Compound; Symmetry; Theory; Remark; Energy of mixing from Sr2Pd3ZnGa4 and Sr2Pd3ZnAl4 in the P-4m2 structure [meV/atom]
Ga2Al2ZnPd3Sr2; I2_12_12_1, No. 24; BEEF-vdW; doubtful: it includes the strain energy of another functional's geometry; 1.403